First-principles data

We ran r2SCAN on Cr3Fe3BP2 (P-62m) and found that its largest site-resolved magnetic moment is 2.33 Bohr magnetons, its magnetisation μ_0M is 0.00 T, its abs(P(E_F)) is 0.00 % and its E(lowest non-FM order) − E(FM) is -80 meV per magnetic atom. We ran r²SCAN+rVV10 on a (010) slab of Ag3CuTeS (P21/m) and found that its surface formation energy is 0.40 J/m^2. We ran r2SCAN on LaSn3Si3 (R-3) and found that its ρ_calc is 5.62 g cm⁻³, its energy relative to competing phases is 68 meV per atom, its cohesive energy is 4.21 eV atom⁻¹ and its N(E_F) is 0.40 per eV per atom. We ran r²SCAN+U+rVV10 on CoTeO3 (R-3) and found that its largest site-resolved magnetic moment is 2.60 Bohr magnetons, its magnetisation μ_0M is 0.00 T and its E(lowest non-FM order) − E(FM) is -5.9 meV per magnetic atom.